DFT results

[GGA-PBEsol] MgGd2Ge2 (space group P4/mbm), +1% (100) biaxial strain, out-of-plane dimension fixed: mean nearest-neighbor separation = 2.773 angstrom, shortest bond length from Gd to its first coordination sphere = 2.969 angstrom, longest Gd–neighbour distance in the first coordination sphere = 3.812 angstrom
[HSE06@PBE] Bi5SbSe2Te7 (space group P3m1): calculated energy band gap = 0.34 eV
[TPSS] PbBi (space group R-3m) (remark: doubtful: it includes the strain energy of another functional's geometry): energy difference ΔE with respect to the C2/m phase = -100.5 meV atom⁻¹
[GGA-PBEsol] ThReB4 (space group Cmmm), +2% (001) biaxial strain, out-of-plane dimension fixed: calculated energy band gap = 0.00 eV
[SCAN] CoCu2Al3 (space group Fmm2): mean atomic volume = 13.2 Å3/atom
[GGA-PBEsol] Mg3MnO4 (space group C2/m), +1.5% uniaxial deformation along [001]: mean atomic volume = 9.8 Å3/atom
[PET-OMAD-S+D3(BJ) (machine-learned potential)] InS (space group R3m): wavenumber of the lowest-lying optical phonon at the Brillouin zone centre (negative if imaginary) = 42.06 cm^-1
[GGA-PBEsol] Tl2SrPbI6 (space group C2/m), -1.5% (001) biaxial strain: calculated direct gap Eg,dir = 2.309 eV
[GGA-PBEsol] Cd2Bi2O7 (space group C2/m) (remark: doubtful: it relaxed to a cell whose proportions differ from the given one's by over 8%): mean atomic volume = 16.5 Å3/atom
[SevenNet-l3i5 (machine-learned potential)] CaSnSe2 (space group R-3m), +2.25% (11-20) biaxial strain, out-of-plane dimension fixed: total energy per atom referenced to zero strain = 8.684 meV atom⁻¹, average in-plane stress (tensile positive) = 2.113 GPa
[PBE+U] SrNi2O3 (space group Pmmn): largest atomic spin magnetic moment = 1.770 μB
[r²SCAN] Sr3Nb2S7 (space group C2/m), at 2 GPa (remark: doubtful): density of states within about 0.4 eV of the Fermi energy = 0.260 states/eV per atom
[r²SCAN] CoCuSi2 (space group Pmc21) (remark: doubtful: it includes the strain energy of another functional's geometry): enthalpy of formation = -0.16 eV/atom
[DFT-LDA] In4As3N (space group P-43m) (remark: doubtful: differences from other cells or methods may come from unequal k-meshes, smearings or other settings): bulk elastic modulus = 72 GPa
[GGA-PBEsol] In2AlN3 (space group P-3m1), +1.2% uniaxial deformation along [11-20]: mean ε_trans = -0.309 %
[GGA-PBEsol] Zr3Tl (space group Pm-3n): calculated energy band gap = 0.00 eV; vs experimental value: band gap = 0 eV (A15, a metal, no gap)
[MACE-MPA-0 (machine-learned potential)] Li2NaPb (space group Fm-3m): mean atomic volume = 22.1 Å3/atom
[GGA-PBEsol] MgAgP (space group Pnma) (remark: doubtful: it includes the strain energy of another functional's geometry): enthalpy of formation = -0.33 eV/atom
[PET-MAD-S 1.6 (machine-learned potential)] CoNi4Al7 (space group P2/m), under an applied pressure of 4 GPa: mean atomic volume = 13.9 Å3/atom
[GGA-PBEsol] CuNi2O3 (space group C2/m), -2.4% strain along the [001] axis, no transverse cell relaxation: calculated energy band gap = 0.00 eV
[PW91] NiO (nickel monoxide) (space group R-3m): total magnetic moment per atom = 0.00 μB per atom
[HSE03] Hg3ZnS2Se2 (space group Cm), with the lattice vectors of Cd3ZnS2Se2: calculated energy band gap = 0.48 eV
[DFT-LDA] Hf2Zr2Ti3N7 (space group R3m): mean atomic volume = 10.4 Å3/atom
[optB88-vdW] Sn2PtS3Se3 (space group Cm), +0.8% (001) biaxial strain: calculated direct gap Eg,dir = 0.859 eV